Computed values

| formula | space group | system | functional | remark | surface energy [J m-2] | experiment |
|---|---|---|---|---|---|---|
| tetragonal AlGa2NAs2 (100) | #119 | 5.7 Å film | PET-OMat-S+D3(BJ) (machine-learned potential) | - | 0.94 | - |
| rock-salt HfC | Fm-3m | (001) surface, 18.6 Å film | DFT-PBEsol | doubtful: it includes the strain energy of another functional's geometry | 1.97 | HfC (phase not stated): mean surface energy 1.825 J/m² (1773 K, multiphase equilibrium) |
| rhombohedral cobalt aluminide (CoAl) | #166 | (10-10) face, 6.2 Å film | DFT-PBE | doubtful: it includes the strain energy of another functional's geometry | 1.50 | - |
| tetragonal strontium calcium telluride SrCaTe2 (110) | #123 | 16.2 Å film | DFT-PBEsol | - | 0.33 | - |
| orthorhombic CoPtAl2 intermetallic | #26 | (010) face, 20.6 Å film | DFT (LDA) | doubtful: it includes the strain energy of another functional's geometry | 2.27 | - |
| monoclinic magnesium metasilicate (MgSiO3) | #12 | (100) face, 10.3 Å film | DFT-PBEsol | - | 1.13 | - |
| orthorhombic Nb2AsP (010) | #44 | 5.1 Å film | DFT-PBEsol | - | 2.78 | - |
| FeSi-type RuSi | P213 | (001) surface, 21.3 Å film | DFT (r2SCAN) | - | 2.28 | - |
| trigonal indium aluminum nitride InAl2N3 (11-20) | #156 | 9.8 Å film | DFT-PBE | - | 1.46 | - |
| orthorhombic hafnium titanium silicide HfTiSi2 (010) | #26 | 5.1 Å film | DFT-PBEsol | - | 2.59 | - |
| hexagonal BaLu2Zr intermetallic | #187 | (11-20) face, 6.9 Å film | DFT-PBEsol | - | 0.74 | - |
| monoclinic manganese tungstate (MnWO4) | #13 | (001) face, 7.5 Å film | PET-OMat-S (machine-learned potential) | - | 1.14 | - |